Calculated properties

Within r2SCAN+rVV10, a free-standing (011) slab of monoclinic (P21/c) HfO2 with 8 cation layers (2×1 cell, bare) (remark: not checked against measurements) is found to have an ECoN in cation layer 1 from the surface (mean of both sides) of 5.3, an ECoN in cation layer 2 from the surface (mean of both sides) of 6.4, an ECoN in cation layer 3 from the surface (mean of both sides) of 6.8 and an ECoN in cation layer 4 from the surface (mean of both sides) of 6.8.

a free-standing (112) film of 8 cation layers cut from tetragonal (P42/nmc) ZrO2 (indexed on a 3.6 × 3.6 × 5.2 Å cell, at -3% biaxial strain, bare) was studied in r2SCAN+rVV10 (remark: not checked against measurements; it may have no barrier to the lower form; only metastable), where its ECoN in cation layer 1 from the surface (mean of both sides) equals 5.6, its ECoN in cation layer 2 from the surface (mean of both sides) equals 6.4, its ECoN in cation layer 3 from the surface (mean of both sides) equals 7.1 and its ECoN in cation layer 4 from the surface (mean of both sides) equals 6.5.

Within r2SCAN+rVV10, an unsupported (100) nanosheet comprising 3 cationic layers of antipolar Pbca-Hf0.5Zr0.5O2 (indexed on a 10.0 × 5.2 × 5.1 Å cell, Hf and Zr in alternate planes, bare) (remark: not checked against measurements; it may have no barrier to the lower form; only metastable) is found to have an effective coordination number in cation layer 1, counted from the surface with the higher vacuum level of 4.3, an effective coordination number in cation layer 2, counted from the surface with the higher vacuum level of 6.7 and an effective coordination number in cation layer 3, counted from the surface with the higher vacuum level of 5.3.